[r²SCAN] orthorhombic AcSi in Pnma: formation energy = -0.64 eV/atom
[r²SCAN] tetragonal Mg₄HgS₅ in I4/m: formation energy = -1.32 eV/atom
[r²SCAN+rVV10] tetragonal Rb₂HgSnS₄ in I4̄2m: formation energy = -0.90 eV/atom
[r²SCAN] La6Ir2O in P21/c: formation energy = -1.13 eV/atom
[r²SCAN] A-site-ordered perovskite CaCu₃Ru₄O₁₂: formation energy = -1.29 eV/atom
[r²SCAN] CaGe3 in I4/mmm: formation energy = -0.26 eV/atom
[r²SCAN] rhombohedral LaGdO₂ in R3̄m: formation energy = -3.06 eV/atom
[r²SCAN+rVV10] orthorhombic Ba₂ZnAs₂ in Ibam: formation energy = -1.17 eV/atom
[r²SCAN+rVV10] monoclinic NaAl(PO₄)F in C2/c: formation energy = -2.99 eV/atom
[r²SCAN] orthorhombic Sr₂OI₂ in Ibam: formation energy = -2.40 eV/atom
[r²SCAN] CaMg2Ni9 in R-3m: formation energy = -0.12 eV/atom
[HSE06] triclinic V₇O₁₃ in P1̄: formation energy = -2.62 eV/atom [observed: formation enthalpy = -4811.5 kJ/mol (298 K)]
[r²SCAN] trigonal Fe₃Co₄Ge₂ in P3̄m1: formation energy = -0.16 eV/atom
[r²SCAN] orthorhombic B₆O in Cmcm: formation energy = -0.75 eV/atom
[r²SCAN] orthorhombic TaMnAl in Imma: formation energy = -0.31 eV/atom
[r²SCAN] cubic PbTiO₃: formation energy = -2.51 eV/atom [observed: PbTiO3 (macedonite, P4mm): formation enthalpy = -1198.7 kJ/mol, or -2.4847 eV/atom (298.15 K)]